First-principles data

- intermetallic MgHf [No. 166], neutral Mg vacancy (V(Mg)), 32-atom cell, Hf-rich: AM05 (remark: doubtful: it includes the strain energy of another functional's geometry) formation energy 2.23 eV
- Sn2Si3C4Ge [No. 8], neutral Ge-on-Si antisite (Ge(Si)) (site 2 of 3), 30-atom cell, from the pure elements: AM05 (remark: doubtful: it includes the strain energy of another functional's geometry) formation energy 1.06 eV
- ScInAlN3 (scandium indium aluminum nitride) [No. 156], neutral Sc vacancy (V(Sc)), 24-atom cell, from the pure elements: MACE-MPA-0 (machine-learned potential) formation energy 7.21 eV
- intermetallic TiNb3Co8 [No. 115], neutral Co vacancy (V(Co)) (site 1 of 2), 24-atom cell, from the pure elements: DFT-PBEsol formation energy 2.14 eV
- TiHfN2Cl2 [No. 25], neutral Cl vacancy (V(Cl)) (next to 2 Ti), 24-atom cell, from the pure elements: MACE-MPA-0+D3(BJ) (machine-learned potential) formation energy 2.85 eV
- fcc iridium [No. 225], neutral interstitial C (C(i)), 27-atom cell, from the pure elements: PW91 (remark: doubtful: it includes the strain energy of another functional's geometry) formation energy 3.47 eV
- AlGa2As2Sb [No. 44], neutral Sb vacancy (V(Sb)), 30-atom cell, from the pure elements: DFT-PBEsol formation energy 2.19 eV
- α-quartz germanium dioxide, neutral O vacancy (V(O)), 27-atom cell, Ge-rich: DFT-PBE (remark: doubtful: it includes the strain energy of another functional's geometry) formation energy 0.53 eV
- intermetallic AuCuSn2 [No. 156], neutral Cu-on-Sn antisite (Cu(Sn)) (site 4 of 6), 36-atom cell, from the pure elements: DFT-PBEsol (remark: doubtful) formation energy 1.34 eV
- half-Heusler titanium cobalt antimonide [No. 216], neutral Ti vacancy (V(Ti)), 24-atom cell, from the pure elements: r²SCAN+rVV10 formation energy 3.88 eV
- 211 MAX phase AlNb2C, neutral Al vacancy (V(Al)), 32-atom cell, from the pure elements: DFT-PBE (remark: doubtful: it includes the strain energy of another functional's geometry) formation energy 3.15 eV
- tantalum disulfide (TaS2), neutral S vacancy (V(S)) in a sheet, 36-atom cell, Ta-rich: SevenNet-l3i5 (machine-learned potential) formation energy 0.79 eV
- intermetallic WMo2Pt6 [No. 12], neutral Pt vacancy (V(Pt)) (next to 5 Mo and 7 Pt), 27-atom cell, from the pure elements: DFT-PBEsol formation energy 2.56 eV
- TaMoSe4 [Cm], neutral Se vacancy (site 2 of 4), 36-atom cell, from the pure elements: rVV10 formation energy 2.69 eV
- rutile ruthenium dioxide, neutral interstitial C (C(i)), 24-atom cell, Ru-rich: DFT (LDA) (remark: doubtful: it includes the strain energy of another functional's geometry) formation energy 3.08 eV
- Sn3ZnO4 (tin zinc oxide) [No. 25], neutral Sn vacancy (V(Sn)) (site 1 of 2), 32-atom cell, from the pure elements: r²SCAN+D3(BJ)-ATM (remark: doubtful: it includes the strain energy of another functional's geometry) formation energy 2.31 eV